Computed values

| Formula | Case | Theory | Remark | Result |
|---|---|---|---|---|
| α-cristobalite SiO2 (101) with silanol number α_OH = 4.9 nm⁻² (single silanols) | O atom (in C3H8ClOSi; bonded to H and Si; accepting an H bond from O, donating an H bond to O) of the adsorbed product of the step O-Si(nPr)Cl2* + H2O → O-Si(nPr)Cl(OH)* + HCl (earlier: Si(nPr)Cl3 binds at O-H and loses Cl as HCl), adsorbate coverage of 0.61 per nm² | PBEsol ΔSCF on r2SCAN+rVV10 geometries | not checked against measurements; the product may have lower forms | O 1s binding energy shift relative to O bonded to 2 H in gas-phase H2O -1.67 eV |
| InGaZnO4 in the amorphous state | O atom (neighbours Ga at 1.84 Å (which has 4 O), Ga at 1.95 Å (5 O), In at 2.12 Å (6 O)), 1 eV broadening applied, energies calibrated with the experimental ZnO peak, for defect-free quenched realization 7 after reorganising to a lower-energy structure | r2SCAN with a full core hole | not checked against measurements; a learned potential made the glass | O K-edge XAS peak cross-section (1st of 3 peaks) 0.99 Mb; absolute height of the 2nd of 3 peaks in the oxygen K-edge absorption spectrum 0.78 Mb; photoabsorption cross-section σ at the 3rd of 3 O K-edge peaks 0.68 Mb |
| Cl-passivated 2×1 Si(100) surface with each dimer atom capped by a single Cl | one impact of a neutral 50 eV Ar atom, incident at 75° from the normal, on a line that passes 1.52 Å from Cl 1.9 Å above the top and 0.90 Å from Cl 1.9 Å above the top, slab at 0 K, depths below the host's highest atom, negative above it | r2SCAN molecular dynamics | one trajectory, not a mean | potential energy gained by the system at time 0.8 fs -0.01 eV; potential energy gained by the system at time 5 fs -0.01 eV; potential energy gained by the system at time 9.2 fs -0.02 eV; potential energy gained by the system at time 13.4 fs -0.02 eV; potential energy gained by the system at time 17.6 fs 0.01 eV; potential energy gained by the system at time 21.7 fs 0.11 eV |
| Ge (germanium) | ruthenium substitutional (RuGe) | DD-RSH-CAM | an unsure finite-size correction; this method missed its lab check on levels | E_ZPL (hole capture, initial charge -1) 0.53 eV |